Simulation summary

SnSSe in P2/m by HSEsol => calculated smallest direct gap 1.680 eV
Ti3RuCoCu in P4mm, V substituting for Ti (next to 4 Co, 4 Ru and 6 Ti), 1 in 12 by GGA-PBEsol => lattice constant a 2.996 Å, lattice constant c 9.026 Å, mean distance from the doped site to its 14 nearest neighbours 2.743 Å, change in volume per atom -0.626 %
Heusler Co<sub>2</sub>MnGa in No. 225 by GGA-PBEsol => density of states within about 0.4 eV of the Fermi level 0.711 states/eV per atom, spin polarisation near the Fermi level 56.77 %, largest spin moment on one atom 2.627 μB; vs expt.: ordered moment = 3 μB (L21, for Mn)
Ag18 Ca9 Cd2 Ga16 in No. 107, close dopant pair by r²SCAN => density of states within about 0.4 eV of the Fermi level 0.466 states/eV per atom
Ni2AuZn in Pmmn, (100) surface, 4.2 Å film by r²SCAN => mean distance to the nearest neighbour 2.484 Å, distance between the film's outermost nuclei 2.456 Å, shortest distance between two atoms 2.370 Å
Co1 Cu2 O2 Se2 Sr2 in No. 139, Mg at the Cu position (MgCu), 1/8 substitution by GGA-PBEsol => lattice constant a 3.874 Å, lattice constant c 19.68 Å, mean distance from the doped site to its 8 nearest neighbours 2.688 Å, change in volume per atom 2.513 %
Rh8 Sb2 Zr1 in No. 71, (001) facet, 6.1 Å slab by PET-OMAD-S (machine-learned potential) => surface energy 1.86 J/m2
HfZr3Al2C2 in P3m1, Ge substituting for C (next to 6 Zr), 1 in 8 by optB88-vdW => density of states within about 0.4 eV of the Fermi level 0.423 states/eV per atom
Lu1 Rh1 Sn1 in No. 189, (10-10) facet, 13.0 Å slab by HSE (remark: doubtful: it includes the strain energy of another functional's geometry) => surface energy 1.48 J/m2
Cu2 Mo1 Ti3 in No. 123, (110) facet, 8.9 Å slab by GGA-PBEsol => work function 4.45 eV
Ce2 Cu2 Mg1 in No. 127, (100) facet, 3.9 Å slab by HSE => density of states within about 0.2 eV of the Fermi level 0.690 states/eV per atom, spin polarisation near the Fermi level 8.78 %, largest spin moment on one atom 0.989 μB
Al3 Fe1 Si2 Zr3 in No. 189, (10-10) facet, 5.7 Å slab by PET-OMat-S (machine-learned potential) => surface energy 1.56 J/m2
As1 Ge1 Y2 in No. 63 by GGA-PBEsol => formation energy -1.27 eV/atom
Al4 Ge1 O10 Si1 in No. 38 by TASK => calculated widest gap near the Fermi level 6.397 eV, calculated gap between filled and empty levels 6.397 eV
Al2 As1 In4 P5 in No. 25, Ga at the Al position (GaAl) (site 1 of 2), 1/4 substitution by PET-OMat-S (machine-learned potential) => substitution energy 0.44 eV
In2 N3 Ti5 in No. 166, Pb at the In position (PbIn), 1/8 substitution by LDA => density of states within about 0.4 eV of the Fermi level 0.543 states/eV per atom
Nb1 Pd1 Zn2 in No. 123 by r²SCAN => density of states within about 0.2 eV of the Fermi level 0.420 states/eV per atom, mean Fermi velocity 5.686 10⁵ m/s
Hf1 Nb1 S8 Sn2 in No. 156, Bi at the Sn position (BiSn) (site 2 of 2), 1/6 substitution by LDA => density of states within about 0.4 eV of the Fermi level 0.256 states/eV per atom
Mg2Cd3Te5 in Imm2, (100) surface, 6.9 Å film by HSE => mean distance to the nearest neighbour 2.768 Å, distance between the film's outermost nuclei 4.990 Å, shortest distance between two atoms 2.731 Å
r-BN in R3m, neutral B interstitial, 64-atom cell by rVV10 => calculated gap between filled and empty levels 0.718 eV
Al1 Cu2 in No. 141, (001) facet, 16.7 Å slab by HISS (remark: doubtful: it includes the strain energy of another functional's geometry) => surface energy 1.53 J/m2
Fe4 Ge2 Y1, thin (100)-oriented layer, ~7 Å thick, outermost Ge replaced by Sn by GGA-PBEsol => work function 4.48 eV
BaSr5Ti4O14 in Cmmm by SevenNet-0 (machine-learned potential) => formation energy -3.12 eV/atom
Pt1 Se1 in No. 84 by WC (remark: doubtful: the gap is so narrow that the bands may be crossed or inverted) => calculated band gap 0.02 eV